Calculated properties

Formula, Space group, Method, Result
BaSrGa2Si2, P-3m1, r²SCAN, number of electrons in occupied 5p states per Ba atom 6.0; occupied Ba 5p band center relative to the Fermi level -13.83 eV; number of electrons in occupied 4s states per Ga atom 1.1; occupied Ga 4s band center relative to the Fermi level -7.51 eV; number of electrons in occupied 4p states per Ga atom 2.7; occupied Ga 4p band center relative to the Fermi level -3.23 eV
Ba2NiAu, Amm2, r²SCAN, plasma frequency 3.31 eV; Fermi-surface rms average of vF 4.39 ×10⁵ m/s; ρλ 21.4 ×10⁻¹⁶ Ω m²; lowest plasma frequency ωp 2.42 eV; Drude plasma energy (maximum over directions) 4.07 eV; resistivity scaling figure of merit ρλ for the best axis 15.4 ×10⁻¹⁶ Ω m²
Ca2Ag5Zn4, Fmmm, r²SCAN, R at λ = 450 nm 66 %; R at λ = 550 nm 77 %; R at λ = 633 nm 79 %; R at λ = 650 nm 78 %
MnGaNbO6, P42nm, r2SCAN+U shifted to the HSE06 gap, calculated absorption edge offset above Eg 0.86 eV; optical absorption edge at 10 μm⁻¹ (direct transitions only) 3.71 eV; direct-transition absorption coefficient α(589 nm) 0.00 per μm; theoretical maximum power conversion efficiency of a 0.5 μm thick solar cell from direct absorption 2.9 %
Ca2Ni3O8, C2/m, r2SCAN+U shifted to the HSE06 gap, calculated absorption edge offset above Eg 0.25 eV; optical absorption edge at 10 μm⁻¹ (direct transitions only) 3.08 eV; direct-transition absorption coefficient α(589 nm) 0.00 per μm; theoretical maximum power conversion efficiency of a 0.5 μm thick solar cell from direct absorption 7.6 %
La6Ge2RuS14, P3, r2SCAN shifted to the HSE06 gap, no(589 nm) 2.80; refractive index n in the crystallographic c direction at λ = 589 nm 2.71
K2IrO4, C2/m, r²SCAN, Vzz(K) -1.93 ×10²¹ V/m²; EFG asymmetry parameter η at the K site 0.93; K quadrupolar coupling magnitude 2.82 MHz; highest zero-field quadrupole resonance frequency of the K nuclei 1.60 MHz
ZrP2O7, Pa-3, r2SCAN shifted to the HSE06 gap, long-wavelength index of refraction 1.61; optical dielectric constant 2.60; real refractive index (589 nm) 1.63; Abbe number (νd) 48; optical absorption edge at 1 μm⁻¹ (direct transitions only) 6.70 eV; calculated absorption edge offset above Eg 0.20 eV